{"compound": "CsK5S6", "space_group": "Amm2", "method": "PBEsol+D3", "remark": "doubtful: it includes the strain energy of another functional's geometry", "energy of mixing from KS and CsS in the P-62m structure [meV/atom]": 6.545}